DFT results

formula	case	theory	Bader charge on Hf in the ground state [e]	final-state partial charge on Hf from Bader analysis, including the charge of the core hole [e]
chlorinated monoclinic HfO2(-111), with 2.3 terminal Cl and 6.9 bridging Cl per nm²	surface Hf atom (bonded to 4 O and 3 Cl; 2.1 Å below the surface's top heavy atom; one of 3 alike)	r²SCAN on r²SCAN+rVV10 geometries	2.56	2.66